First-principles data

[transition-state theory on RPBE//r²SCAN+rVV10] H-covered Si(111), reaction H* + H* → H2(g) (recombinative desorption) at two neighbouring top atoms (Si-H and Ge-H), 1.15 nm² cell (remark: r2SCAN+rVV10 missed its lab check on barriers): log10 of the rate coefficient for crossing the barrier, in s⁻¹, at 400 °C = -0.3, log10 of the rate coefficient for crossing the barrier, in s⁻¹, at 600 °C = 3.0, log10 of the rate coefficient for crossing the barrier, in s⁻¹, at 800 °C = 5.1, log10 of the rate coefficient for crossing the barrier, in s⁻¹, at 1000 °C = 6.5
[transition-state theory on rev-vdW-DF2//r²SCAN+rVV10] clean (0001) surface of ruthenium, reaction HfCpCl3 → C5H4Cl3Hf* + H* (by C-H scission; HfCpCl3 = trichloro(cyclopentadienyl)hafnium) at a full inhibitor layer of butanethiol (bound by BuSH → C4H9S* + ½ H2; 5.7 per nm²), supercell area 1.57 nm², p_gas = 10 Pa (remark: not checked against measurements; from a constrained structure, not a true saddle; the inhibitors move aside, over an unknown barrier; with estimated vibrations): base-10 logarithm of the unimolecular rate constant from the adsorbed state in s⁻¹ at 250 °C = -41.6
[DD-r²SCAN] monoclinic hafnium dioxide, sulfur substitutional on oxygen, 3-fold Hf-coordinated O site, mean distance 2.08 Å, total magnetic moment 1 μB for q = +5 and 0 μB for q = +4 (remark: it has rearranged away from the named sites; one charge is never the lowest (negative U); the same atoms are lower as another defect; an unsure charge correction; the host also self-traps holes; such barriers missed their lab check, and real ones can be far lower): classical activation energy for hole capture at charge +4, from the CC diagram = 0.09 eV, Marcus barrier for valence-band hole capture by the +4 charge state = 0.07 eV
[r²SCAN+rVV10] unpassivated silicon (100) in the p(2×2) tilted-dimer structure, surface Si atom (bonded to 3 Si, and to Mg of the adsorbate; level with the adsorbate-free surface's top heavy atom; one of 2 alike) beside intact adsorbed MgCp2, surface coverage 0.85 nm⁻² (remark: partly dissociated, with a bond stretched by over 18%): Si-Si bond length (min) = 2.38 Å, maximum bond distance r_max(Si–Si) = 2.44 Å, distance from surface Si to the bonded Mg atom of the adsorbate = 2.72 Å
[r²SCAN+rVV10] bare β-Si3N4(0001), band of the skeletal bend at N bonded to two C and Hf (mixed with the skeletal bend at Hf bonded to four N and Si; one mode per cell) at the reacting site after the step Hf(NEtMe)4 → Hf(NEtMe)3* + NEtMe*, 1.5 nm² cell (remark: such values missed their lab check in r2SCAN+rVV10; the product may have lower forms): band position (harmonic approximation) = 416 cm^-1, harmonic frequency with H replaced by D = 376 cm^-1
[r²SCAN+rVV10 with spin–orbit coupling] Cl adatom on a freestanding 2H-WS2 monolayer (remark: such values missed their lab check): (+/0) thermodynamic transition level above the valence band edge = -0.19 eV, (+/0) thermodynamic transition level below the conduction band edge = 1.90 eV, (+1/0) transition level referenced to vacuum = -5.91 eV, (0/-) thermodynamic transition level above the valence band edge = 0.88 eV, (0/-) thermodynamic transition level below the conduction band edge = 0.83 eV, (0/-1) transition level referenced to vacuum = -4.84 eV
[r²SCAN ΔSCF] am-InGaZnO4, Zn atom (neighbours O at 1.96, 1.96 and 1.99 Å; H at 1.60 Å; nearest metal Ga at 2.91 Å; 1.6 Å from the defect) at an O vacancy holding two H (charge 0; as two H on metals; the missing O was bonded to 3 In and 1 Zn; nearest metals Zn at 1.9 Å, In at 2.2 Å, In at 2.2 Å, In at 2.3 Å and Zn at 3.0 Å) (remark: not checked against measurements; a learned potential made the glass): ΔBE(Zn 2p) relative to the Zn mean in the defect-free film = 0.41 eV
[r²SCAN-D4//PBE0-D3(BJ)] gas-phase reaction BCl3 + NH3 → BCl2(NH2) + HCl (remark: not checked against measurements): ΔH(298 K) of reaction = -50.5 kJ/mol
[ωB97M-V//PBE0-D3(BJ)] the gas-phase reaction TiEt4 + H2O → TiEt3(OH) + C2H6 (remark: not checked against measurements): ΔH(298 K) of reaction = -182.5 kJ/mol, Δ_rG (298 K, 1 bar) = -182 kJ/mol, Δ_rG (500 K, 1 bar) = -182 kJ/mol, Δ_rG (700 K, 1 bar) = -183 kJ/mol
[binary-encounter-Bethe (BEB) theory on Hartree-Fock orbitals with an ωB97M-V threshold] gaseous ZrCl2(NEt2), name: dichloro(diethylamido)zirconium (remark: not checked against measurements; Hartree-Fock's electronic state may differ from DFT's): Maxwellian electron-impact ionization rate coefficient at T_e = 2 eV = 8.2e-16 m³/s, Maxwellian electron-impact ionization rate coefficient at T_e = 3 eV = 5.2e-15 m³/s, Maxwellian electron-impact ionization rate coefficient at T_e = 5 eV = 3.1e-14 m³/s, Maxwellian electron-impact ionization rate coefficient at T_e = 10 eV = 1.6e-13 m³/s
[RPBE//rev-vdW-DF2] reaction Ir(C2H4)2(acac)(g) + 23/2 N2O(g) → Ir(s) + 2 C2H4(g) + 5 CO2(g) + 23/2 N2(g) + 7/2 H2O(g), acac: acetylacetonate (remark: this method missed its lab check, putting depositions too far uphill): ΔE_elec of reaction = -28.42 eV, reaction free energy ΔG(T = 200 °C, p_i = 1 bar for each gas) = -35.89 eV, reaction free energy ΔG(T = 300 °C, p_i = 1 bar for each gas) = -37.30 eV, reaction free energy ΔG(T = 400 °C, p_i = 1 bar for each gas) = -38.73 eV
[PBE0-D3(BJ)//ωB97X-D3(BJ)] gas-phase reaction MoOF4 + Si(OCH3)(OSiH3)3 → MoO(OSi(OSiH3)3)F3 + CH3F, second reactant: a molecular model of a methoxy group; surface modeled: silica (remark: not checked against measurements): H(TS) − H(separated reactants) at 298 K on the singlet (S = 0) surface = 194.7 kJ/mol
[GGA-PBEsol] rutile-type TiO2, (100) film at +1% biaxial strain, space group Pnn2 (remark: not checked against measurements): theoretical E_gap = 1.9 eV
[PBEsol on HSE06 geometries] 4H-carborundum (No. 186), oxygen substitutional on carbon, 4H polytype, charge +1, spin 1/2, on the hexagonal site of C, about Cs symmetry, nucleus: Si with 3 C at 1.85 Å, with the most spin (remark: the isotropic part lacks core polarization): ²⁹Si isotropic hyperfine coupling constant = -253 MHz, ²⁹Si anisotropic HFCC A_aniso (A∥ = A_iso + 2A_aniso) = -51.1 MHz
[rev-vdW-DF2] CH3CHCH2 adsorbed on Al/Co-terminated CoAl(110): ΔZPE_ads = 0 eV, net QTAIM charge on the adsorbate = -0.57 e, ΔΦ upon adsorption (1 adsorbate per 0.91 nm²) = -0.61 eV, highest-frequency harmonic mode of the adsorbate = 3003 cm^-1
[ωB97X-D3(BJ)] gaseous 1-C4F8⁺, doublet, cation of: octafluoro-1-butene: zero-point vibrational energy (ZPVE) = 1.295 eV
[scalar-relativistic r²SCAN] isolated system of one neutral indium atom and one neutral gold atom, b = 0 trajectory on the lowest electronic state found, as a function of relative translational energy (remark: not checked against measurements): classical turning point at 1000 eV = 0.758 Å, classical turning point at 3000 eV = 0.558 Å
[r²SCAN] titanium disilicide (No. 63), bound F–vacancy pair, with the vacancy on the Ti site, (remark: not checked against measurements): log10 of the vacancy concentration per host atom required to trap 50% of the F at 100 °C = -24.4, log10 of the vacancy concentration per host atom required to trap 50% of the F at 400 °C = -13.8, log10 of the vacancy concentration per host atom required to trap 50% of the F at 800 °C = -8.9
[RPBE//rev-vdW-DF2] Al(acac) adsorbed on Al/Ir-terminated IrAl(110), acac: acetylacetonate (remark: the same calculation in rev-vdW-DF2 missed its lab check): formation energy referenced to solid Al and gas-phase CH4, H2O and H2 = 3.20 eV
[optB88-vdW//r²SCAN+rVV10] Cu2O(100) surface bearing 5.6 bridging OH groups per nm², representing the native oxide of copper, reaction Mo(NtBu)2(NMe2)2 → Mo(NtBu)2(NMe2)* + NMe2* (with further changes of bonds; Mo(NtBu)2(NMe2)2 = bis(tert-butylimido)bis(dimethylamido)molybdenum), in-plane cell area 1.43 nm² (remark: r2SCAN+rVV10 missed its lab check on barriers; a lower path may exist): ΔE‡ (from the adsorbed state) = 1.07 eV, ΔE‡ relative to the separated reactants = -0.32 eV
[GGA-PBEsol] BaPdGe3 (No. 107), r2SCAN-relaxed structure: resistivity–mean free path product for transport along a, constant-λ approximation = 14.3 ×10⁻¹⁶ Ω m², resistivity–mean free path product for transport along c, constant-λ approximation = 22.2 ×10⁻¹⁶ Ω m², resistivity scaling figure of merit ρλ (constant-λ approximation, from orientation-averaged σ) = 16.2 ×10⁻¹⁶ Ω m²
[binary-encounter-Bethe (BEB) theory on Hartree-Fock orbitals with an ωB97M-V threshold] gaseous YH, name: yttrium monohydride (remark: not checked against measurements; Hartree-Fock's electronic state may differ from DFT's): electron-impact total ionization cross section (TICS) at 8 eV = 1.25 Å², electron-impact total ionization cross section (TICS) at 10 eV = 2.55 Å², electron-impact total ionization cross section (TICS) at 12 eV = 3.73 Å², electron-impact total ionization cross section (TICS) at 15 eV = 5.15 Å², electron-impact total ionization cross section (TICS) at 20 eV = 6.51 Å², electron-impact total ionization cross section (TICS) at 30 eV = 7.41 Å²
[LAK] YReB4 (No. 55), r²SCAN geometry, c < a < b setting: G/A (ballistic) across (111) = 0.262 ×10¹⁵ S/m²
[HSE] Ta3B4 (Immm), r2SCAN structure, axes a < b < c: average Fermi velocity = 8.98 ×10⁵ m/s
[r²SCAN] a-InGaO (In:Ga = 1:5), O atom (bonded to 2 Ga; to 1 In and 2 Ga without the defect; 2.36 Å from the defect) at an O vacancy (charge +2; the missing O was bonded to 3 Ga; nearest metals Ga at 2.0 Å, Ga at 2.2 Å, Ga at 2.3 Å, Ga at 3.2 Å and Ga at 3.9 Å) (remark: not checked against measurements; a learned potential made the glass; without the cell's charged background, about 0.2 eV higher per unit of positive charge; with the core hole its sign may differ): O 1s binding energy shift without final-state effects, relative to the O average in the defect-free film = 0.07 eV, initial-state contribution to the O 1s binding energy shift, referenced to the same atom with no defect present = 0.12 eV
[r²SCAN-D4//PBE0-D3(BJ)] gaseous TaH3 (remark: spin-orbit coupling is treated only roughly): broken-symmetry singlet–triplet energy difference, E(BS singlet) − E(triplet) = 14.6 kJ/mol
[rev-vdW-DF2] solid Mn2(CO)10, molecular crystal, space group C2/c, 2 formula units per primitive cell: d_avg(Mn–C) = 1.831 Å, mean Mn-Mn bond length = 2.926 Å, closest intermolecular O···C contact = 3.08 Å, shortest intermolecular O···O distance = 2.98 Å, shortest intermolecular C···C distance = 3.62 Å, closest intermolecular Mn···O contact = 4.03 Å
[a collision-limit estimate on ωB97M(2)//PBE0-D3(BJ)] gas-phase reaction Sr(Me-amd)2 → Sr(Me-amd) + Me-amd, Me-amd: N,N'-dimethylacetamidinato (remark: not checked against measurements): log10 k_∞ (s⁻¹), upper bound, 200 °C = -23.4, log10 k_∞ (s⁻¹), upper bound, 300 °C = -15.8, log10 k_∞ (s⁻¹), upper bound, 400 °C = -10.4
[ωB97M-V//ωB97X-D3(BJ)] gas-phase dissociation Fe(C4H6)(CO)2 → Fe(CO)2 + 1,3-C4H6, ligand: butadiene (remark: not checked against measurements; a ground state's spin is unsure): BDE at 0 K = 1.94 eV
[r²SCAN+rVV10//rev-vdW-DF2] CCCCC* → CCC* + C2* step on the Si-terminated PtSi(011) surface, indexed with b < a < c (remark: not checked against measurements; the surface itself rearranges): reaction energy with each species adsorbed separately = 1.41 eV
[LDA on r²SCAN+rVV10 geometries] Al in place of Hf at the 180° domain wall on (100) in polar orthorhombic (Pca21) HfO2, with the tetragonal pattern kept and the polar layers in register, charge -1, defect at (0, 0, 0) of the non-polar parent's cell, one defect per 51 Å² of wall, wall moving with oxygen staying in its cation tetrahedron (remark: not checked against measurements; the fixed cell favours places midway through a step; depends on the cell's width; uncorrected for its images' field, which can attract the wall): energy barrier for the DW to step through the point defect, easy direction of motion = 0.199 eV, energy barrier for the domain wall to step through the defect in the harder direction = 0.199 eV, overall energy barrier for the domain wall to pass the defect, easier direction = 0.422 eV, overall energy barrier for the domain wall to pass the defect, harder direction = 0.428 eV
[BEEF-vdW on rev-vdW-DF2 geometries] pristine (111) facet of Cu, ordered monolayer of the carboxylic acid C13H10O2 (R-COOH → RCOO* + ½ H2, R = biphenyl-4-yl) (remark: not checked against measurements; a small difference, which magnifies errors): reaction energy ΔE_r per molecule inserted into the monolayer (from 3.64 to 4.55 molecules/nm², negative if downhill) = -1.4 eV, reaction energy ΔE_r per molecule inserted into the monolayer (from 4.55 to 5.21 molecules/nm², negative if downhill) = 3.1 eV